Compound & Symmetry & Case & Theory & Remark & Result \\
\hline
Cu$_3$NiSr$_2$Si$_2$ & P3m1, no. 156 & - & HSE12 & - & average DOS within approximately ±0.4 eV of the Fermi level 0.284 states/eV per atom \\
Al$_4$CuTi & I4/mmm, no. 139 & neutral aluminum-on-copper antisite defect, 24-atom simulation cell & DFT (PBEsol) & - & average DOS within approximately ±0.4 eV of the Fermi level 0.731 states/eV per atom \\
Sn$_2$La$_6$NO & Fm$\bar{3}$m, no. 225 & carbon atom occupying an oxygen lattice site, 1 in every 4 substituted & HSE06 hybrid DFT & doubtful & average DOS within approximately ±0.4 eV of the Fermi level 0.537 states/eV per atom \\
Zn$_2$Cu$_3$Ta & P4/mmm, no. 123 & neutral vacant zinc site, 24-atom simulation cell & HSE06 hybrid DFT & - & average DOS within approximately ±0.4 eV of the Fermi level 0.378 states/eV per atom \\
Ni$_4$TiZrHfAsP$_3$ & Pm, no. 6 & - & DFT (PBEsol) & doubtful: the average over energy may be far from the value at the Fermi level itself, and can even change the other way & average DOS within approximately ±0.4 eV of the Fermi level 0.378 states/eV per atom \\
MoV$_2$Si & P4$_2$/mmc, no. 131 & chromium atom occupying a vanadium lattice site, 1 in every 16 substituted & r2SCAN meta-GGA & doubtful: the average over energy may be far from the value at the Fermi level itself, and can even change the other way & average DOS within approximately ±0.4 eV of the Fermi level 0.645 states/eV per atom \\
AlCu$_2$Ni & P4/mmm, no. 123 & zinc atom occupying an aluminum lattice site, dopant: Zn, 12.5% & HSE06 hybrid DFT & - & average DOS within approximately ±0.4 eV of the Fermi level 0.320 states/eV per atom \\
Sn$_2$Ru$_3$Sc & P$\bar{3}$m1, no. 164 & neutral scandium-on-tin antisite defect (site 1 of 3), 36-atom simulation cell & HSE06 hybrid DFT & - & average DOS within approximately ±0.4 eV of the Fermi level 0.313 states/eV per atom \\
ReMo$_3$S$_4$Se$_4$ & Pmm2, no. 25 & neutral vacant selenium site (next to 1 Mo and 2 Re), 24-atom simulation cell & r2SCAN+rVV10 & doubtful: the average over energy may be far from the value at the Fermi level itself, and can even change the other way & average DOS within approximately ±0.4 eV of the Fermi level 0.154 states/eV per atom \\
HfCo$_2$Si$_2$ & I4/mmm, no. 139 & - & DFT-LDA & - & average DOS within approximately ±0.4 eV of the Fermi level 0.572 states/eV per atom \\
GaIn$_2$Mg$_7$ & P3m1, no. 156 & neutral vacant gallium site, 70-atom simulation cell & r2SCAN meta-GGA & - & average DOS within approximately ±0.4 eV of the Fermi level 0.343 states/eV per atom \\
RuAgO4 & P-1 & - & r2SCAN meta-GGA & - & average DOS within approximately ±0.4 eV of the Fermi level 0.440 states/eV per atom \\
CuAl3 & P-3m1 & - & AM05 & - & average DOS within approximately ±0.4 eV of the Fermi level 0.362 states/eV per atom \\
NiNa$_2$H$_4$ & I4/mmm, no. 139 & neutral vacant sodium site, 35-atom simulation cell & mBEEF & - & average DOS within approximately ±0.4 eV of the Fermi level 0.138 states/eV per atom \\
Ni$_4$Co$_2$FeMn & C2/m, no. 12 & rhenium atom occupying a manganese lattice site, 1 in every 4 substituted & DFT (PBEsol) & - & average DOS within approximately ±0.4 eV of the Fermi level 1.056 states/eV per atom; spin polarization ratio near the Fermi energy -12.18 %; net spin magnetization integrated over the cell 37.78 μB; highest spin magnetic moment among all atomic sites 2.944 μB \\
InAg$_2$AuSc$_4$ & R$\bar{3}$m, no. 166 & neutral vacant gold site, 32-atom simulation cell & r2SCAN meta-GGA & - & average DOS within approximately ±0.4 eV of the Fermi level 0.819 states/eV per atom \\
Ga$_4$ZnSr$_2$Ge$_3$ & P$\bar{4}$m2, no. 115 & - & r2SCAN meta-GGA & - & average DOS within approximately ±0.4 eV of the Fermi level 0.269 states/eV per atom \\
A15 trimolybdenum silicide & Pm$\bar{3}$n, no. 223 & zinc atom occupying a molybdenum lattice site, 1 in every 24 substituted & DFT (PBEsol) & - & average DOS within approximately ±0.4 eV of the Fermi level 0.502 states/eV per atom \\
NbW6Mo5 & Immm & - & HSE06 hybrid DFT & - & average DOS within approximately ±0.4 eV of the Fermi level 0.359 states/eV per atom \\
AgAuMg$_2$ & P4/mmm, no. 123 & neutral magnesium-on-gold antisite defect, 32-atom simulation cell & r2SCAN meta-GGA & - & average DOS within approximately ±0.4 eV of the Fermi level 0.277 states/eV per atom \\
Hf8Ga2C3N3 & P-3m1 & neutral Hf vacancy (next to 3 N), 48-atom cell & BLYP & - & average DOS within approximately ±0.4 eV of the Fermi level 0.261 states/eV per atom \\
NbTiO$_4$ & Cm, no. 8 & nitrogen atom occupying an oxygen lattice site (site 7 of 9), dopant: N, 8.33% & vdW-DF3-opt2 & doubtful: the result may have an error that comes from the set-up or the analysis & average DOS within approximately ±0.4 eV of the Fermi level 0.488 states/eV per atom \\
PdAg3 & P63/mmc & - & r2SCAN meta-GGA & - & average DOS within approximately ±0.4 eV of the Fermi level 0.265 states/eV per atom \\
ZrNb3N4 & P-6m2 & P substituting for N (next to 6 Nb), 1 in 16 & DFT-LDA & - & average DOS within approximately ±0.4 eV of the Fermi level 0.300 states/eV per atom \\
Al$_2$Rh$_6$B & Fm$\bar{3}$m, no. 225 & cadmium atom occupying an aluminum lattice site, 1 in every 8 substituted & optB88-vdW & - & average DOS within approximately ±0.4 eV of the Fermi level 0.762 states/eV per atom \\
Pb$_3$ZnSe$_4$ & Pm$\bar{3}$m, no. 221 & - & HSE06 hybrid DFT & doubtful & average DOS within approximately ±0.4 eV of the Fermi level 0.131 states/eV per atom \\
Ti3VC3 & Cmcm & - & BEEF-vdW & - & average DOS within approximately ±0.4 eV of the Fermi level 0.467 states/eV per atom \\
SnGaPb$_7$ & P312, no. 149 & - & vdW-DF-cx & - & average DOS within approximately ±0.4 eV of the Fermi level 0.445 states/eV per atom \\
CaCu4In & F-43m & neutral In vacancy, 24-atom cell & r2SCAN meta-GGA & - & average DOS within approximately ±0.4 eV of the Fermi level 0.397 states/eV per atom \\
ZrScSi & P$\bar{6}$2m, no. 189 & neutral scandium-on-silicon antisite defect (next to 6 Sc and 3 Zr), 27-atom simulation cell & DFT (PBEsol) & - & average DOS within approximately ±0.4 eV of the Fermi level 0.980 states/eV per atom \\
Mn2SbVO6 & P21/c & - & DFT (PBEsol) & not the ground state & average DOS within approximately ±0.4 eV of the Fermi level 0.365 states/eV per atom; spin polarization ratio near the Fermi energy 81.19 %; G$_H$ 72.58 GPa; polycrystalline Young's modulus (Hill) 192.8 GPa; highest spin magnetic moment among all atomic sites 4.191 μB; Voigt-Reuss-Hill Poisson ratio ν$_{VRH}$ 0.328 \\
AlNb$_2$C MAX phase & - & silver atom occupying an aluminum lattice site, dopant: Ag, 25% & HSE06 hybrid DFT & - & average DOS within approximately ±0.4 eV of the Fermi level 0.333 states/eV per atom \\